Computed values

With PBEsol, we obtain for ordered In₀.₇₅Ga₀.₂₅As (R3m) a volume of 26.9 Å³ per atom.
With rev-vdW-DF2, we obtain for MoCo₂ (Fd3̄m) (+2.4% biaxial (001) strain at constant perpendicular cell length) a net magnetic moment of 0.55 μB per atom.
With PBEsol, we obtain for AgCuAl₂S₄ (I4̄) a density of 3.800 g/cm³, a mean distance to the nearest neighbour of 2.295 Å, a lattice constant a of 5.420 Å, a lattice constant c of 10.52 Å and a mean distance from the Al site to its 4 nearest neighbours of 2.268 Å.
With PBE, we obtain for forsterite (Mg2SiO4) (Pnma) (+1.5% uniaxial strain along [100], other dimensions held) a hole mass (harmonic mean over directions) of 2.278 m_e, an energy relative to the unstrained cell of 1.139 meV/atom and a uniaxial stress, positive in tension of 2.666 GPa.
Calculations on ordered Cd₀.₂₅Hg₀.₇₅Te (P4̄m2) (+3% shear, axes [100] and [001]) with Stillinger-Weber (force field) yield an energy relative to the unstrained cell of 1.791 meV/atom and a shear stress of 0.554 GPa.
With PET-OMat-S (machine-learned potential), we obtain for Cd₃SSeTe (P3m1) ((0001)-plane biaxial strain: +1.5%) a volume of 31.2 Å³ per atom.
Calculations on ZrHfO4 (P21/c) (on the lattice of ZrTiO4) with r²SCAN yield a computed band gap of 4.58 eV.
With PBEsol, we obtain for Ga₃SbS₄ (I4/mmm) ((001)-plane biaxial strain: -4.5%) a computed band gap of 0.00 eV.
With PBE, we obtain for NbP (P6̄m2) a density of states within about 0.2 eV of the Fermi level of 0.267 states/eV per atom and a mean Fermi velocity of 3.059 10⁵ m/s.
With PBEsol, we obtain for PtPdSi2 (P21/m) (-2% biaxial strain in the (010) plane) a lowest optical phonon at the zone centre (negative if imaginary) of 61.11 cm⁻¹.
With RPBE+SOC, we obtain for Ga₃N₂P (P6₃mc) (at 1.5 gigapascals) a density of states within about 0.4 eV of the Fermi level of 0.058 states/eV per atom.
Calculations on an atomically thin sheet of SnSeTe with PBEsol yield a mean distance to the nearest neighbour of 2.854 Å, a height between the outermost atoms of 4.033 Å, a lattice constant a of 3.663 Å and a mean distance from the Sn site to its 6 nearest neighbours of 2.933 Å.